DFT results

When Hf3ZrCN3 in P4/mmm, No. 123 is calculated with HISS, the calculated band gap is 0.00 eV.